Computed values

Within BLYP, the (1 0 1) surface plane of platinum aluminum germanide (PtAl4Ge) [P4/mmm] (film 3.4 angstroms in thickness) is found to have a N(E) within ~0.2 eV of EF of 0.290 states/eV per atom.

Bi2Te3-type In2Te3 was studied in SG4, where its N(E) within ~0.4 eV of EF equals 0.363 states/eV per atom.

Ba2MgB2S6 [C2/m] was studied in DFT (LDA) (remark: doubtful: it includes the strain energy of another functional's geometry), where its formation energy from the elements equals -1.37 eV/atom.

Within HSE12s, a neutral Sb-on-As antisite (Sb(As)) (site 2 of 3) in Al6As5Sb [R3] (supercell size: 48 atoms) is found to have a calculated widest band gap in the vicinity of the Fermi level of 2.064 eV and a calculated electronic gap between occupied and empty levels of 2.064 eV.

A (100) slab of Ta-Co compound Ta4Co5 (≈12-Å-thick layer, film plane {110} in the underlying cubic frame) was studied in DFT-r2SCAN, where its E_vac − EF equals 3.93 eV.

Within HISS+SOC, YAgSnTe3 [P21/m] is found to have a calculated minimum direct energy gap of 1.612 eV.

Ba5Mg [C2/m] was studied in MACE-MPA-0 (machine-learned potential), where its bulk modulus K equals 11 GPa.

Within PET-OMat-S+D3(BJ) (machine-learned potential), HfZrSSe3 [Cm] is found to have a Hill-averaged shear modulus GH of 27.13 GPa, an isotropic Young's modulus in the Voigt–Reuss–Hill (VRH) scheme of 65.73 GPa and a Poisson's ratio νH in the Hill approximation of 0.211.

A Hf-on-Nb substitution (Hf(Nb)) (site 3 of 3) in 4Ha-NbSe2 (on 1 of 12 sublattice sites) was studied in BEEF-vdW, where its N(E) within ~0.4 eV of EF equals 0.729 states/eV per atom.

Within r2SCAN+SOC, the (0 0 1) surface plane of platinum telluride (Pt8Te) [I4/mmm] (film 7.9 angstroms in thickness) is found to have an E_vac − EF of 5.35 eV.

Within HISS, the (1 1 0) surface plane of Y-Ag-In compound Y4AgIn [P4/mmm] (film 10.0 angstroms in thickness) is found to have a N(E) within ~0.2 eV of EF of 0.922 states/eV per atom.

The (1 0 0) surface plane of Pt-Ni compound Pt2Ni5 [C2/m] (film 11.9 angstroms in thickness) was studied in DFT-HSE06, where its net spin moment equals 0.77 Bohr magnetons per atom.

Neutral interstitial Y (Y(i)) in yttrium nickel indium silicide (Y3NiIn3Si2) [P31m] (supercell size: 27 atoms) was studied in N12, where its N(E) within ~0.4 eV of EF equals 0.544 states/eV per atom.

A neutral Sr-on-Ca antisite (Sr(Ca)) in Sr-Ca-Ga compound SrCaGa4 [F-43m] (supercell size: 48 atoms) was studied in mBEEF (remark: doubtful), where its N(E) within ~0.4 eV of EF equals 0.523 states/eV per atom.

Within MS-B86bl, a Cd-on-Tl substitution (Cd(Tl)) (site 2 of 2) in lanthanum scandium thallium selenide (LaScTl2Se4) [P2/m] (on 1 of 8 sublattice sites) is found to have a calculated widest band gap in the vicinity of the Fermi level of 0.494 eV and a calculated electronic gap between occupied and empty levels of 0.000 eV.

Within PBEsol+D3(BJ), an Ag-on-Ge substitution (Ag(Ge)) in α-cristobalite GeO2 [P4_12_12] (on 1 of 8 sublattice sites) (remark: doubtful: it includes the strain energy of another functional's geometry) is found to have a substitution energy E_sub of 7.49 eV.

Within HSE12s, the (0 1 0) Ga2SSe2 surface [Cm] (film 5.6 angstroms in thickness) is found to have a calculated E_gap of 2.68 eV.

Within DFT-PBEsol, the (1 0 0) surface plane of uranium copper antimonide (UCuSb2) [P4/nmm] (film 8.6 angstroms in thickness) is found to have an E_vac − EF of 4.04 eV.

the (11-20) MAX-phase Nb2GaC surface (film 6.2 angstroms in thickness) was studied in DFT-r2SCAN (remark: doubtful), where its N(E) within ~0.2 eV of EF equals 0.569 states/eV per atom.

Within DFT-r2SCAN, a (100) slab of tantalum tungsten oxide (TaWO4) (thickness ≈ 8 Å, indexed as {001} in the underlying tetragonal cell, Mo substituted for the outermost Ta) is found to have a N(E) within ~0.2 eV of EF of 0.253 states/eV per atom.

Ba8ZnHg3O12 [P1] was studied in DFT-r2SCAN, where its formation energy from the elements equals -2.15 eV/atom.

Within r2SCAN+SOC, a Si-on-As substitution (Si(As)) (next to 1 Al and 3 Ga) in Ga2Al4N3As3 [P3m1] (on 1 of 9 sublattice sites) is found to have a N(E) within ~0.4 eV of EF of 0.092 states/eV per atom.

Within DFT-HSE06, CaLa2CoBi [P4/mmm] is found to have a N(E) within ~0.4 eV of EF of 0.455 states/eV per atom.

rubidium manganese fluoride (Rb2MnF5) [P4/mmm] was studied in B3PW91 (remark: not the ground state), where its net spin moment equals 0.50 Bohr magnetons per atom.

Within PET-MAD-S 1.6 (machine-learned potential), the Ba-Ca-Pb compound BaCaPb4 [Pnma] is found to have a highest phonon frequency at q = 0 for the cell used in the calculation of 178.5 cm⁻¹.

The (101) surface of Zr5Te4 [I4/m] (7.2 Å film) was studied in PET-OMat-S (machine-learned potential), where its E_surf equals 1.07 J m⁻².

The (1 0 0) surface plane of cesium palladium telluride (Cs2PdTe2) [Immm] (film 6.1 angstroms in thickness) was studied in HISS (remark: doubtful: it includes the strain energy of another functional's geometry), where its E_surf equals 0.44 J m⁻².

Within MGGAC, Ga8N3As4Sb [P3m1] is found to have a N(E) within ~0.4 eV of EF of 0.064 states/eV per atom.

Within r2SCAN+SOC, the Ca-Rh-Zn compound CaRhZn [Pnma] is found to have a N(E) within ~0.4 eV of EF of 0.411 states/eV per atom.

Within DFT-PBEsol, the (11-20) Al2BP2As surface [P3m1] (film 3.7 angstroms in thickness) is found to have an E_surf of 0.71 J m⁻².

The (0 1 0) surface plane of zirconium tantalum carbide (ZrTaC2) [C2/m] (film 6.4 angstroms in thickness) was studied in BLYP, where its N(E) within ~0.2 eV of EF equals 0.527 states/eV per atom.

The (0 0 1) surface plane of gold copper germanide (Au4Cu4Ge) [I4/mmm] (film 3.8 angstroms in thickness) was studied in r2SCAN+SOC (remark: doubtful: it includes the strain energy of another functional's geometry), where its E_surf equals 1.23 J m⁻².